With r²SCAN, we obtain for the complex formed by an As monovacancy and a Si substitutional on As (V_As–Si_As) in GaAs (charge 0, C1 symmetry, atom: the defect's Si, with 4 Ga as neighbours) a single-atom (Einstein) wavenumber (stiffest axis, with all other atoms held) of 372 cm-1, a single-atom (Einstein) wavenumber (middle axis, with all other atoms held) of 364 cm-1 and a single-atom (Einstein) wavenumber (softest axis, with all other atoms held) of 309 cm-1.
Calculations on the reaction Ir(MeCp)(cod)* + O* → Ir(MeCp)* + cyclo[CH(O)CH2CH2CHCHCH2CH2CH]* on Ir(111) precovered with 5.0 O per nm² (1.61 nm² cell, cod: 1,5-cyclooctadiene) with RPBE//rev-vdW-DF2 (remark: the clean surface's value is doubtful; DFT didn't follow the whole path; the clean surface's cell may differ in width) yield an energy of the transition state less that on the clean surface, both relative to the gas of 0.30 eV.